Simulation summary

In₅As₃Se₃ [Pmm2, #25] by r2SCAN+rVV10 => maximum phonon frequency 248 cm-1, ωLO,max at Γ 248 cm-1, DOS-weighted average phonon frequency ωav 140 cm-1, first-moment Debye temperature 268 K, width of the largest phonon bandgap 0 cm-1, zero-point vibrational energy (ZPVE) 26.0 meV/atom
CaGaIrO₆ [P3̄1c, #163] by r2SCAN meta-GGA (remark: may be too low, without LO-TO splitting) => maximum phonon frequency 740 cm-1